Simulation summary

1. CaIrN [No. 123]: r²SCAN+rVV10 volume per atom 16.2 Å^3/atom
2. SrPt3Se4 [P4/m], temperature: 300: Boltzmann equation in PET-MAD, on a structure that the potential relaxed and DFT didn't direction-averaged lattice thermal conductivity at room temperature from the phonon BTE with a machine-learning interatomic potential 6.52 W m-1 K-1, highest principal lattice thermal conductivity at room temperature from the Peierls–Boltzmann equation with a machine-learned force field 10.95 W m-1 K-1, lattice thermal conductivity along the least conductive direction at room temperature (BTE, machine-learned potential) 4.30 W m-1 K-1, ratio of largest to smallest principal lattice thermal conductivity at room temperature from the phonon Boltzmann equation with a machine-learnt potential 2.55, average isotopically pure lattice thermal conductivity at room temperature (BTE, machine-learning potential) 6.65 W m-1 K-1, mean ratio of phonon linewidth to phonon frequency at room temperature from the Boltzmann equation with MLIP force constants 0.8 %
3. NaAlSiO₄ [No. 9]: r²SCAN calculated Eg^dir 5.39 eV
4. Cu₂ICl [No. 122]: HSE calculated Eg 2.58 eV